Calculations on Ag3Sb in #225 with DFT (r2SCAN) yield a signed spin polarisation of the current (majority +, minority −) of 0.00 %, a smallest unscreened plasma frequency for any polarisation direction of 3.55 eV, a highest Drude plasma frequency along any direction of 3.55 eV, a ρ × λ of 25.9 10⁻¹⁶ Ω m², a ρ_0λ along the optimal transport axis of 25.9 10⁻¹⁶ Ω m² and a resistivity times electron mean free path along the axis where the product is largest of 25.9 10⁻¹⁶ Ω m². Calculations on platinum digermanide (PtGe2) in #58 with DFT-LDA yield a formation enthalpy of -0.39 eV atom⁻¹. With DFT (PBEsol), we obtain for Sm3NiSi2 (102) in #62 (no spin) a work function of 2.94 eV. Calculations on dihafnium sulfide (Hf2S) in #194 with DFT (r2SCAN) yield a ratio of the second-largest to the largest principal plasma energy of 0.98, a solar-weighted absorptance of a planar surface of 53 %, a daylight transmittance at a film thickness of 200 nm of 0.00 %, a LSPR quality factor −ε′/ε″ (λ = 555 nm) of 0.00, an optical reflectivity at a wavelength of 555 nm of 49 % and a reflectance difference between polarizations at 555 nm of 5 points. With DFT (r2SCAN), we obtain for Y6As5 in #12 a bulk modulus K of 71 GPa. Calculations on AuAlTe2 in #122 (element: Au) with r2SCAN+rVV10, harmonic yield a square root of the one-axis MSD of gold atoms at 298 K calculated with the r²SCAN functional of 0.207 Å. With DFT (r2SCAN), we obtain for Cu2ZnSnSe2S2 in #42 a modulus of rigidity (G) of 29 GPa and an elastic modulus (E) of 77 GPa. With DFT (r2SCAN), we obtain for Cr8Ru in R-3 a magnetic moment of 0.00 μ_B/atom. With r2SCAN+U+rVV10, we obtain for Hg3TiS2F6 (01-11) in #164 a surface energy of 0.27 J m-2. Calculations on Fe3Pd8 in #12 with DFT (PBEsol) yield a mean spin polarisation of the phonon-limited current of 92 %, a largest phonon-limited transport spin polarisation along any direction of 95 %, a magnitude of the mean phonon-limited current spin polarization of 92 % and a ρ_el-ph (T = 300 K, lowest-resistivity direction) of 3.95 μΩ·cm. With r2SCAN0, of the electrons alone, at long wavelengths, we obtain for Sr4CaO5 in #87 a refractive index anisotropy (Δn) of 0.001 and a refr. index of 1.797. With DFT (r2SCAN), we obtain for Co24Pt5 in #87 a cell volume per atom of 11.7 A^3/atom.